DFT results

Task: estimate the DFT-r2SCAN result for SrPtSn2 (space group Cmcm, no. 63).
Answer: formation energy from the elements -0.8 eV atom⁻¹

Task: estimate the DFT-r2SCAN result for SmDyCF2 (space group P3m1, no. 156).
Answer: volume per atom 15 A^3/atom

Task: estimate the DFT-r2SCAN result for K2ZrGe2O7 (space group C2/c, no. 15).
Answer: density-of-states mass of conduction electrons 0.51 m_0, effective density of states for electrons at T = 300 K 9.2e+18 per cm³, splitting between the lowest and second-lowest conduction bands 0.35 eV, m_h* 4.9 m_0, valence-band density-of-states effective mass 6.1 m_0 and 300 K effective density of valence-band states N_V 3.8e+20 per cm³

Q: What does r²SCAN+rVV10 give for InCl2 (space group Pnna, no. 52)?
A: The density-of-states mass of conduction electrons is 1.1 m_0, the effective density of states for electrons at T = 300 K is 2.9e+19 per cm³, the splitting between the lowest and second-lowest conduction bands is 0.11 eV, the m_h* is 1.7 m_0, the valence-band density-of-states effective mass is 3.3 m_0 and the 300 K effective density of valence-band states N_V is 1.5e+20 per cm³.